Calculated properties

At the py-sc-fermi, on r2SCAN's energies with HSE06's band edges level, inverse spinel zinc orthostannate (Imma, #74) shows a common logarithm of the number of conduction electrons per cubic centimetre at 300 K of 19.1, a depth of the electron chemical potential below the bottom of the conduction band at 300 K of -0.08 eV and a log10 of the dissolved donor concentration in cm⁻³ of 20.2. At the py-sc-fermi, on r2SCAN's energies with HSE06's band edges level, ZnSb2O4 (zinc antimonite) (P4_2/mbc, #135) shows a common logarithm of the number of conduction electrons per cubic centimetre at 300 K of 8.0, a depth of the electron chemical potential below the bottom of the conduction band at 300 K of 0.73 eV and a log10 of the dissolved donor concentration in cm⁻³ of 20.6. According to py-sc-fermi, on HSE06's dopant levels and band edges, MgSn2O5 (Cmcm, #63) (put: donor, on: cation, density: saturated, kelvin: 300, level: hse06) has a common logarithm of the number of conduction electrons per cubic centimetre at 300 K of 17.8, a log10 of the dissolved donor concentration in cm⁻³ of 19.0 and a depth of the electron chemical potential below the bottom of the conduction band at 300 K of 0.05 eV.